DFT results

Task: estimate the Boltzmann equation in r2SCAN+rVV10, with Se's mass set to 127.6 result for NiAs-type MgSe (temperature: 300, mass of: Se, mass: 127.6).
Answer: share of the lattice thermal conductivity that is tunnelling between modes at 300 K by the Boltzmann equation in r2SCAN, with one element's mass changed 2.94 %, share of the heat-carrying phonons' scattering that is by four-phonon collisions at 300 K by the Boltzmann equation in r2SCAN, with one element's mass changed 6.8 %, free path beyond which half of the heat is carried at 300 K by the Boltzmann equation in r2SCAN, with one element's mass changed 19.0 nm, lattice thermal conductivity along a at 300 K by the Boltzmann equation in r2SCAN, with one element's mass changed 4.31 W/(m K), lattice thermal conductivity along b at 300 K by the Boltzmann equation in r2SCAN, with one element's mass changed 4.31 W/(m K) and lattice thermal conductivity along c at 300 K by the Boltzmann equation in r2SCAN, with one element's mass changed 5.78 W/(m K)